Relaxed structures from a DFT study of Ru on Si's site at the perfect 60° dislocation in Si (Fd-3m)

They can include metastable forms and reference structures, such as a clean host or a free molecule. Learned potentials proposed many of the starting structures, and made any amorphous part.

The defect in the dipole's cell (RuSi575, charge -1, net moment 1 μB), relaxed in r2SCAN:
576
Lattice="18.2425 -18.9558 -1.0481 21.6862 18.9558 0.6063 0 0 15.3992" pbc="T T T"
Si 23.833 -0.386 -0.155
Si 17.631 -2.754 -0.058
Si 25.969 0.468 -0.147
Si 19.809 -16.198 0.001
Si 15.476 -15.431 0.046
Si 22.096 -15.399 0.016
Si 20.049 -6.716 0.049
Si 15.481 -3.591 0.005
Si 22.112 -3.549 -0.027
Si 24.32 -2.724 -0.002
Si 15.63 -13.078 0.12
Si 22.267 -13.03 0.065
Si 24.542 -12.267 0.109
Si 17.836 -12.247 0.078
Si 17.886 -9.887 0.099
Si 24.591 -9.871 0.108
Si 20.098 -9.08 0.077
Si 13.5 -6.828 0.137
Si 26.842 -6.642 0.127
Si 15.641 -5.944 0.081
Si 22.261 -5.916 0.051
Si 29.098 -3.3 0.149
Si 11.299 -3.173 0.138
Si 13.538 -9.146 0.162
Si 26.847 -9.07 0.169
Si 29.096 -5.754 0.191
Si 11.34 -9.878 0.326
Si 31.537 -2.632 0.345
Si 10.892 -0.925 0.327
Si 32.215 -0.323 0.449
Si 9.127 -6.137 0.472
Si 38.789 -0.422 0.509
Si 34.492 0.399 0.51
Si 6.91 -6.775 0.589
Si 9.144 -3.852 0.579
Si 4.988 -2.745 0.748
Si 34.946 2.735 0.699
Si 30.778 3.83 0.822
Si 33.02 6.772 0.855
Si 5.431 -0.409 0.962
Si 7.706 0.312 1.033
Si 1.139 0.414 0.968
Si 30.815 6.122 0.988
Si 8.394 2.622 1.128
Si 28.593 9.879 1.121
Si 29.028 1.022 1.198
Si 10.84 3.292 1.341
Si 10.84 5.746 1.296
Si 13.087 9.062 1.317
Si 26.405 9.122 1.311
Si 24.304 13.064 1.346
Si 17.683 5.916 1.437
Si 24.315 5.947 1.393
Si 13.095 6.636 1.362
Si 19.895 6.712 1.437
Si 26.467 6.804 1.368
Si 19.84 9.075 1.402
Si 15.344 9.862 1.375
Si 22.052 9.878 1.376
Si 22.096 12.238 1.392
Si 15.39 12.256 1.372
Si 17.664 13.023 1.411
Si 24.456 15.417 1.412
Si 15.63 2.731 1.501
Si 28.615 3.295 1.499
Si 17.84 3.551 1.525
Si 24.522 3.605 1.537
Si 17.828 15.391 1.459
Si 20.114 16.191 1.47
Si 22.362 2.769 1.574
Si 13.979 -0.451 1.675
Si 20.561 -0.397 1.745
Si 16.118 0.394 1.67
Si 27.212 -0.262 1.79
Si 22.741 0.427 1.766
Si 18.74 -15.395 1.939
Si 18.764 -3.558 1.883
Si 14.379 -2.801 1.924
Si 20.949 -2.746 1.876
Si 16.498 -16.232 1.962
Si 18.921 -13.035 1.994
Si 21.161 -12.232 1.991
Si 21.217 -9.863 2.002
Si 16.791 -9.092 2.029
Si 23.456 -9.071 2.022
Si 16.739 -6.738 2.007
Si 23.423 -6.689 1.988
Si 18.923 -5.919 1.966
Si 25.657 -5.867 2.028
Si 12.367 -3.899 2.041
Si 25.556 -3.477 1.953
Si 27.797 -2.584 2.008
Si 14.568 -12.257 2.053
Si 14.607 -9.921 2.084
Si 27.972 -9.919 2.112
Si 30.227 -6.618 2.14
Si 12.437 -6.18 2.114
Si 32.518 -5.879 2.244
Si 10.237 -9.149 2.286
Si 32.635 -3.493 2.278
Si 34.981 -2.757 2.343
Si 31.154 0.716 2.26
Si 10.234 -6.853 2.355
Si 35.486 -0.424 2.435
Si 5.864 -5.963 2.543
Si 8.124 -2.949 2.541
Si 37.757 0.385 2.45
Si 5.937 -3.636 2.641
Si 33.957 3.624 2.634
Si 31.769 2.934 2.674
Si 10.845 -0.894 2.773
Si 34.049 5.951 2.752
Si 2.185 -0.397 2.893
Si 4.473 0.408 2.931
Si 29.693 6.859 2.934
Si 8.566 -0.667 2.954
Si 4.945 2.745 2.988
Si 29.702 9.153 3.008
Si 7.293 3.468 3.056
Si 7.416 5.859 3.09
Si 27.611 5.857 3.194
Si 9.706 6.601 3.197
Si 11.961 9.905 3.224
Si 25.317 9.926 3.226
Si 12.151 2.628 3.323
Si 14.288 5.88 3.309
Si 16.524 6.694 3.349
Si 23.203 6.725 3.319
Si 16.484 9.073 3.311
Si 23.142 9.079 3.294
Si 18.723 9.861 3.326
Si 18.773 12.229 3.333
Si 25.346 12.254 3.257
Si 21.014 13.03 3.327
Si 25.823 2.962 3.425
Si 14.4 3.497 3.388
Si 21.017 5.92 3.367
Si 21.187 15.391 3.384
Si 23.432 16.22 3.366
Si 12.69 0.308 3.502
Si 19.007 2.754 3.471
Si 21.192 3.562 3.461
Si 17.23 -0.418 3.636
Si 19.394 0.407 3.635
Si 23.988 -0.331 3.709
Si 26.171 0.587 3.715
Ru 27.993 3.636 3.686
Si 15.489 -3.6 3.849
Si 22.129 -3.527 3.82
Si 17.636 -2.763 3.797
Si 24.349 -2.699 3.849
Si 19.808 -16.194 3.851
Si 15.432 -15.429 3.895
Si 22.093 -15.392 3.864
Si 22.265 -13.026 3.914
Si 17.83 -12.248 3.926
Si 17.885 -9.886 3.947
Si 20.098 -9.076 3.925
Si 20.055 -6.707 3.895
Si 15.635 -5.957 3.936
Si 22.27 -5.902 3.898
Si 11.22 -2.997 3.851
Si 15.617 -13.075 3.959
Si 24.54 -12.263 3.955
Si 24.59 -9.87 3.955
Si 13.526 -9.189 4.04
Si 26.846 -9.072 4.017
Si 13.506 -6.876 4.04
Si 26.838 -6.646 3.974
Si 29.088 -5.758 4.036
Si 29.079 -3.307 3.988
Si 11.318 -9.917 4.176
Si 31.5 -2.64 4.185
Si 32.038 -0.302 4.202
Si 9.133 -6.098 4.309
Si 34.381 0.417 4.321
Si 6.92 -6.762 4.435
Si 9.135 -3.799 4.404
Si 38.798 -0.428 4.359
Si 34.879 2.748 4.545
Si 30.494 3.787 4.462
Si 5.013 -2.747 4.614
Si 32.979 6.727 4.708
Si 1.126 0.42 4.81
Si 30.764 6.062 4.81
Si 5.532 -0.421 4.853
Si 7.877 0.291 4.971
Si 8.43 2.628 4.99
Si 28.6 9.885 4.962
Si 26.461 6.785 5.063
Si 26.411 9.113 5.106
Si 10.856 3.3 5.2
Si 10.847 5.751 5.151
Si 24.312 5.935 5.239
Si 13.098 6.639 5.213
Si 13.088 9.064 5.169
Si 15.345 9.862 5.227
Si 22.053 9.877 5.225
Si 22.098 12.238 5.243
Si 15.391 12.255 5.224
Si 24.31 13.061 5.205
Si 15.618 2.729 5.347
Si 24.499 3.583 5.293
Si 17.679 5.911 5.288
Si 19.893 6.708 5.287
Si 19.84 9.073 5.253
Si 17.665 13.018 5.261
Si 17.83 15.384 5.307
Si 24.472 15.417 5.276
Si 20.113 16.187 5.317
Si 22.34 2.764 5.388
Si 17.835 3.543 5.373
Si 13.846 -0.5 5.497
Si 16.014 0.38 5.502
Si 20.567 -0.404 5.568
Si 22.734 0.421 5.566
Si 28.71 2.708 5.649
Si 18.766 -3.566 5.733
Si 20.949 -2.753 5.723
Si 27.247 -0.324 5.719
Si 16.484 -16.229 5.797
Si 18.732 -15.399 5.785
Si 18.915 -13.039 5.842
Si 21.157 -12.237 5.841
Si 23.414 -6.701 5.837
Si 18.928 -5.926 5.816
Si 12.29 -3.739 5.805
Si 25.539 -3.507 5.804
Si 14.377 -2.81 5.76
Si 14.57 -12.279 5.905
Si 14.615 -9.952 5.941
Si 21.211 -9.869 5.851
Si 16.789 -9.096 5.878
Si 23.45 -9.081 5.871
Si 16.743 -6.74 5.856
Si 12.381 -6.066 5.93
Si 25.648 -5.889 5.879
Si 27.783 -2.643 5.871
Si 27.973 -9.913 5.962
Si 30.226 -6.608 5.989
Si 10.229 -9.154 6.128
Si 32.516 -5.866 6.089
Si 32.635 -3.474 6.119
Si 10.216 -6.849 6.194
Si 34.982 -2.751 6.183
Si 35.451 -0.413 6.239
Si 31.39 0.644 6.232
Si 37.739 0.387 6.277
Si 5.882 -5.959 6.396
Si 8.186 -2.95 6.413
Si 31.566 2.984 6.447
Si 5.981 -3.629 6.505
Si 33.823 3.64 6.455
Si 29.141 0.672 6.641
Si 34.043 5.953 6.603
Si 2.164 -0.392 6.721
Si 4.434 0.419 6.74
Si 4.944 2.751 6.829
Si 29.699 6.825 6.782
Si 8.768 -0.725 6.911
Si 7.294 3.483 6.896
Si 7.415 5.87 6.935
Si 29.693 9.129 6.853
Si 27.498 6.151 7.031
Si 9.706 6.608 7.046
Si 23.149 9.082 7.141
Si 11.962 9.911 7.073
Si 25.34 9.887 7.063
Si 25.368 12.23 7.101
Si 12.154 2.596 7.181
Si 14.396 3.486 7.241
Si 27.521 3.874 7.243
Si 14.285 5.872 7.161
Si 21.025 5.916 7.215
Si 16.52 6.689 7.199
Si 23.211 6.73 7.162
Si 16.481 9.069 7.16
Si 18.72 9.859 7.175
Si 18.77 12.227 7.183
Si 21.009 13.027 7.176
Si 21.179 15.387 7.231
Si 23.416 16.225 7.207
Si 19.011 2.753 7.317
Si 25.517 2.775 7.271
Si 21.2 3.557 7.303
Si 17.227 -0.414 7.449
Si 12.754 0.281 7.425
Si 23.824 -0.405 7.541
Si 19.405 0.404 7.461
Si 25.963 0.435 7.549
Si 17.629 -2.758 7.638
Si 19.809 -16.198 7.696
Si 15.404 -15.428 7.719
Si 22.097 -15.399 7.713
Si 20.044 -6.722 7.747
Si 22.256 -5.925 7.749
Si 15.479 -3.595 7.702
Si 22.105 -3.559 7.671
Si 24.313 -2.742 7.696
Si 15.615 -13.081 7.814
Si 22.267 -13.031 7.763
Si 17.825 -12.252 7.774
Si 24.542 -12.267 7.807
Si 17.879 -9.892 7.796
Si 24.59 -9.872 7.806
Si 20.092 -9.086 7.775
Si 13.494 -6.834 7.836
Si 26.84 -6.646 7.826
Si 15.637 -5.95 7.78
Si 29.09 -3.3 7.849
Si 11.297 -3.177 7.837
Si 13.528 -9.154 7.862
Si 26.847 -9.072 7.868
Si 29.093 -5.754 7.893
Si 11.328 -9.887 8.027
Si 31.536 -2.623 8.045
Si 10.892 -0.929 8.026
Si 9.125 -6.145 8.17
Si 38.787 -0.422 8.202
Si 32.25 -0.317 8.157
Si 34.507 0.405 8.215
Si 6.912 -6.79 8.29
Si 9.143 -3.858 8.279
Si 4.989 -2.746 8.447
Si 34.839 2.756 8.352
Si 30.748 3.825 8.543
Si 33.002 6.762 8.559
Si 5.431 -0.41 8.661
Si 7.707 0.312 8.732
Si 1.137 0.414 8.664
Si 30.787 6.113 8.679
Si 8.397 2.622 8.829
Si 28.595 9.858 8.82
Si 29.051 0.868 9.017
Si 10.843 3.292 9.041
Si 10.841 5.747 8.996
Si 26.442 6.804 9.018
Si 13.087 9.064 9.017
Si 26.397 9.125 8.996
Si 24.306 13.059 9.035
Si 28.629 3.131 9.12
Si 17.682 5.914 9.135
Si 24.297 5.933 9.093
Si 13.095 6.637 9.062
Si 19.895 6.71 9.132
Si 19.841 9.074 9.099
Si 15.344 9.864 9.075
Si 22.053 9.878 9.071
Si 22.097 12.237 9.089
Si 15.389 12.259 9.07
Si 17.663 13.023 9.109
Si 24.457 15.414 9.107
Si 15.63 2.729 9.199
Si 17.84 3.549 9.22
Si 24.449 3.579 9.197
Si 17.828 15.393 9.155
Si 20.114 16.19 9.167
Si 22.302 2.749 9.26
Si 13.978 -0.454 9.373
Si 20.54 -0.411 9.438
Si 16.118 0.391 9.366
Si 27.153 -0.31 9.524
Si 22.715 0.407 9.455
Si 16.473 -16.229 9.626
Si 18.724 -15.396 9.62
Si 18.756 -3.565 9.581
Si 14.377 -2.806 9.622
Si 20.94 -2.759 9.575
Si 18.917 -13.038 9.687
Si 21.158 -12.237 9.687
Si 21.212 -9.869 9.7
Si 16.788 -9.096 9.727
Si 23.451 -9.081 9.721
Si 16.734 -6.742 9.706
Si 23.414 -6.701 9.687
Si 18.919 -5.926 9.665
Si 25.649 -5.887 9.729
Si 12.364 -3.905 9.741
Si 25.537 -3.505 9.654
Si 27.777 -2.619 9.718
Si 14.564 -12.261 9.751
Si 14.604 -9.924 9.783
Si 27.972 -9.918 9.812
Si 30.228 -6.616 9.841
Si 12.432 -6.188 9.814
Si 32.518 -5.875 9.943
Si 10.231 -9.163 9.992
Si 32.637 -3.487 9.978
Si 34.985 -2.754 10.04
Si 31.206 0.697 10.005
Si 10.227 -6.863 10.056
Si 35.501 -0.423 10.136
Si 37.764 0.384 10.147
Si 5.865 -5.965 10.24
Si 8.124 -2.95 10.239
Si 5.938 -3.638 10.339
Si 33.937 3.619 10.347
Si 31.736 2.946 10.416
Si 10.846 -0.895 10.472
Si 34.043 5.948 10.455
Si 2.185 -0.398 10.588
Si 4.473 0.409 10.628
Si 8.567 -0.667 10.653
Si 4.945 2.746 10.685
Si 29.71 6.825 10.66
Si 29.692 9.128 10.72
Si 7.294 3.468 10.754
Si 7.416 5.86 10.789
Si 27.543 6.05 10.938
Si 9.706 6.601 10.897
Si 11.962 9.905 10.924
Si 25.311 9.932 10.917
Si 12.153 2.628 11.023
Si 14.289 5.88 11.008
Si 16.525 6.693 11.047
Si 23.196 6.727 11.019
Si 16.485 9.073 11.009
Si 23.138 9.082 10.991
Si 18.725 9.861 11.024
Si 18.774 12.23 11.031
Si 25.345 12.258 10.95
Si 21.015 13.031 11.025
Si 25.552 2.799 11.144
Si 14.403 3.497 11.089
Si 27.636 3.729 11.13
Si 21.011 5.919 11.067
Si 21.188 15.392 11.081
Si 23.433 16.218 11.062
Si 12.691 0.308 11.201
Si 18.995 2.752 11.174
Si 21.177 3.561 11.166
Si 17.225 -0.419 11.336
Si 19.388 0.405 11.335
Si 23.913 -0.388 11.412
Si 26.073 0.49 11.439
Si 19.799 -16.194 11.537
Si 15.489 -3.598 11.549
Si 22.109 -3.552 11.522
Si 17.636 -2.763 11.497
Si 24.323 -2.736 11.55
Si 15.458 -15.43 11.58
Si 22.087 -15.392 11.557
Si 22.263 -13.027 11.611
Si 17.833 -12.249 11.623
Si 17.884 -9.888 11.645
Si 20.096 -9.082 11.624
Si 20.047 -6.717 11.595
Si 15.638 -5.954 11.636
Si 22.26 -5.919 11.599
Si 11.222 -2.996 11.551
Si 15.623 -13.075 11.655
Si 24.539 -12.264 11.654
Si 24.588 -9.872 11.655
Si 13.539 -9.18 11.742
Si 26.845 -9.074 11.718
Si 13.51 -6.869 11.741
Si 26.837 -6.649 11.676
Si 29.088 -5.76 11.739
Si 29.078 -3.31 11.695
Si 11.333 -9.903 11.884
Si 31.506 -2.641 11.89
Si 32.074 -0.309 11.939
Si 9.135 -6.095 12.009
Si 34.41 0.409 12.031
Si 6.922 -6.757 12.134
Si 9.136 -3.796 12.104
Si 38.802 -0.426 12.059
Si 34.919 2.737 12.234
Si 5.012 -2.745 12.311
Si 30.791 3.788 12.432
Si 33.007 6.744 12.42
Si 1.129 0.418 12.508
Si 30.793 6.086 12.549
Si 5.53 -0.419 12.55
Si 7.876 0.292 12.669
Si 8.428 2.629 12.689
Si 28.599 9.89 12.671
Si 26.426 6.861 12.83
Si 26.393 9.17 12.823
Si 10.857 3.3 12.899
Si 10.847 5.751 12.85
Si 24.298 5.947 12.944
Si 13.099 6.638 12.913
Si 13.089 9.063 12.868
Si 15.346 9.862 12.925
Si 22.052 9.88 12.925
Si 22.097 12.241 12.942
Si 15.393 12.255 12.922
Si 24.309 13.061 12.904
Si 17.679 5.912 12.988
Si 19.893 6.708 12.99
Si 19.84 9.074 12.953
Si 17.666 13.019 12.958
Si 17.832 15.386 13.005
Si 24.471 15.417 12.974
Si 20.115 16.188 13.015
Si 15.62 2.73 13.051
Si 22.31 2.761 13.106
Si 28.717 3.018 13.08
Si 17.837 3.545 13.08
Si 24.457 3.593 13.058
Si 13.848 -0.497 13.198
Si 16.015 0.382 13.204
Si 20.552 -0.407 13.274
Si 22.712 0.417 13.28
Si 18.763 -3.566 13.435
Si 20.945 -2.755 13.426
Si 27.249 -0.299 13.426
Si 16.501 -16.23 13.492
Si 18.742 -15.4 13.48
Si 18.918 -13.038 13.541
Si 21.159 -12.237 13.54
Si 23.416 -6.699 13.539
Si 18.929 -5.925 13.516
Si 12.293 -3.733 13.505
Si 25.544 -3.497 13.507
Si 14.38 -2.806 13.461
Si 14.591 -12.271 13.607
Si 14.627 -9.946 13.643
Si 21.213 -9.868 13.552
Si 16.798 -9.091 13.578
Si 23.452 -9.08 13.572
Si 16.746 -6.736 13.557
Si 12.386 -6.059 13.631
Si 25.651 -5.882 13.58
Si 27.79 -2.623 13.575
Si 27.972 -9.914 13.663
Si 30.228 -6.613 13.689
Si 10.237 -9.141 13.832
Si 32.518 -5.872 13.789
Si 32.639 -3.483 13.822
Si 10.221 -6.839 13.896
Si 34.984 -2.755 13.883
Si 35.464 -0.418 13.949
Si 31.359 0.665 13.935
Si 37.749 0.387 13.981
Si 5.88 -5.951 14.094
Si 8.186 -2.946 14.113
Si 5.981 -3.622 14.202
Si 29.084 0.925 14.152
Si 34.004 3.628 14.204
Si 31.821 2.947 14.285
Si 34.073 5.954 14.31
Si 2.164 -0.392 14.422
Si 4.433 0.419 14.44
Si 4.937 2.752 14.526
Si 29.706 6.848 14.506
Si 8.768 -0.722 14.61
Si 7.29 3.483 14.594
Si 7.414 5.869 14.635
Si 29.701 9.148 14.563
Si 9.705 6.607 14.746
Si 27.496 6.187 14.763
Si 23.146 9.089 14.843
Si 11.962 9.908 14.773
Si 25.333 9.906 14.79
Si 25.364 12.245 14.81
Si 12.154 2.597 14.881
Si 14.396 3.487 14.943
Si 27.598 3.911 14.91
Si 14.285 5.873 14.861
Si 21.024 5.92 14.92
Si 16.521 6.69 14.899
Si 23.206 6.738 14.875
Si 16.482 9.07 14.859
Si 18.721 9.86 14.876
Si 18.77 12.228 14.883
Si 21.01 13.028 14.877
Si 21.179 15.389 14.931
Si 23.417 16.225 14.908
Si 19.017 2.757 15.028
Si 25.578 2.822 14.99
Si 21.207 3.562 15.03
Si 12.755 0.283 15.126
Si 17.229 -0.411 15.155
Si 19.406 0.408 15.172
